GGA-PBEsol gives the tetragonal In₈Au(100) surface (I4/mmm) (9.8 Å film) a near-Fermi-level density of states (DOS, window half-width ≈ 0.2 eV) of 0.374 states/eV per atom.
HSE06 hybrid DFT predicts that the tetragonal CuAuSrGe₂(100) surface (I4̄m2) (4.3 Å film) has a near-Fermi-level density of states (DOS, window half-width ≈ 0.2 eV) of 0.542 states/eV per atom.
HSE06 hybrid DFT gives the tetragonal NiCuSrP₂(100) surface (I4̄m2) (10.0 Å film) a near-Fermi-level density of states (DOS, window half-width ≈ 0.2 eV) of 0.240 states/eV per atom.
r2SCAN+rVV10 gives orthorhombic PtTiGe₂ (Pmc2₁) a near-Fermi-level density of states (DOS, window half-width ≈ 0.2 eV) of 0.500 states/eV per atom.